Calculated properties

According to PBEsol on HSE06 geometries, the complex formed by Ge incorporated on the Y sublattice and Ca incorporated on the Y sublattice in C-type O₃Y₂ (charge +1, spin 1/2, on the Y site with 6 O at a mean 2.28 Å and the Y site with 6 O at a mean 2.28 Å, about C1 symmetry, nucleus: Y with 6 O at 2.24 to 2.36 Å, 4.95 Å from the atom with the most spin) (remark: the isotropic part lacks core polarization) has an isotropic HFCC of ⁸⁹Y of 0.22 MHz and a ⁸⁹Y dipolar hyperfine coupling constant T (A∥ = A_iso + 2T) of -1.11 MHz.